First-principles data

Task: estimate the HSE06 result for a magnesium dopant on a hafnium site adjacent to a tantalum dopant on a hafnium site in ferroelectric orthorhombic HfO2 (remark: the host may rearrange around Mg_Hf–Ta_Hf(+2); a lower state of Mg_Hf–Ta_Hf(+2) may be missing; the host may rearrange around Mg_Hf(+1)).
Answer: binding energy (positive if they attract) (Fermi level at the host's own trapped hole's level) 0.52 eV